## Mo(CH2CHCH2)(a) → Mo(CH2CCH2)(a) + H(a) on the Mo(321) facet
harmonic transition-state theory on r2SCAN+rVV10//rev-vdW-DF2 results
remark: the same calculation in rev-vdW-DF2 missed its lab check on barriers
log10 of the forward rate constant in s⁻¹ (200 °C): 5.8
log10 of the forward rate constant in s⁻¹ (300 °C): 7.1
log10 of the forward rate constant in s⁻¹ (400 °C): 8.0
log10 of the backward rate constant in s⁻¹ (300 °C, per site at unit coverages): 3.9

## CHCCHCHCCH(a) → CHCCHCHCC(a) + H(a) on the Ru(10-11) facet
harmonic transition-state theory on rev-vdW-DF2 results
remark: this method missed its lab check on barriers
log10 of the forward rate constant in s⁻¹ (200 °C): 7.8
log10 of the forward rate constant in s⁻¹ (300 °C): 8.7
log10 of the forward rate constant in s⁻¹ (400 °C): 9.3
log10 of the backward rate constant in s⁻¹ (300 °C, per site at unit coverages): 5.5
log10 of the reaction probability per collision from the gas (300 °C): 0.0